Computed values

formula; case; method; remark; result
tetragonal-phase (P4mm) KNbO3(001) with NbO2-terminated SrNbO3(001) top and bottom contacts shorted together; 17 cation planes thick, ending in KO, cubic perovskite SrNbO3 strained to fit the film, abrupt single-domain model, polarity named as it started, at the interface that the polarization points toward; r2SCAN+rVV10; "not checked against measurements; the film lost most of its polarization as it relaxed"; "distance between the film's outermost cation plane and the first electrode plane 2.20 angstrom; intralayer buckling of the electrode's 1st layer 0.24 angstrom; Bader charge summed over the near half of the electrode, per interface area 2.52 e/nm²; mean O Bader charge (outermost O sites of the film) -1.20 e; signed distance from the film's outermost cation plane to its outermost oxygen atom (outward positive) 0.19 angstrom"
short-circuited TiN(111)/Hf0.5Zr0.5O2(001)/TiN(111) capacitor with a polar Pca2_1 film and Ti-terminated electrodes; 8 cation planes thick, ordered alloy, rock-salt TiN strained to fit the film, abrupt single-domain model, polarization counted from cubic fluorite, with Ti in place of all the outermost cations at its top interface, polarized away from the top interface, at the interface that the polarization points toward; r2SCAN+rVV10; "not checked against measurements; the film became distorted at an interface; the film reconstructed here"; "distance between the film's outermost cation plane and the first electrode plane 2.64 angstrom; intralayer buckling of the electrode's 1st layer 0.19 angstrom; Bader charge summed over the near half of the electrode, per interface area 5.94 e/nm²; mean O Bader charge (outermost O sites of the film) -1.42 e; signed distance from the film's outermost cation plane to its outermost oxygen atom (outward positive) 1.55 angstrom"
w-Al0.67Sc0.33N(0001) capacitor (Cu(111) electrodes, shorted, V = 0); 8 cation planes thick, ordered alloy with zigzag chains of the rarer cation, fcc Cu strained to fit the film, abrupt single-domain model, at the interface that the polarization points away from; r2SCAN+rVV10; not checked against measurements; "distance between the film's outermost cation plane and the first electrode plane 2.51 angstrom; intralayer buckling of the electrode's 1st layer 0.50 angstrom; Bader charge summed over the near half of the electrode, per interface area 2.34 e/nm²; mean N Bader charge (outermost N sites of the film) -1.98 e; signed distance from the film's outermost cation plane to its outermost nitrogen atom (outward positive) 0.72 angstrom"
orthorhombic (Pca2_1) Hf0.5Zr0.5O2(001) ferroelectric capacitor with W(111) electrodes at zero bias; 8 cation planes thick, ordered alloy, bcc W strained to fit the film, abrupt single-domain model, polarization counted from cubic fluorite, at the interface that the polarization points away from; r2SCAN+rVV10; "not checked against measurements; the electrode is strained by up to 6.7%"; "distance between the film's outermost cation plane and the first electrode plane 2.95 angstrom; intralayer buckling of the electrode's 1st layer 0.18 angstrom; Bader charge summed over the near half of the electrode, per interface area 2.63 e/nm²; mean O Bader charge (outermost O sites of the film) -1.27 e; signed distance from the film's outermost cation plane to its outermost oxygen atom (outward positive) 1.73 angstrom"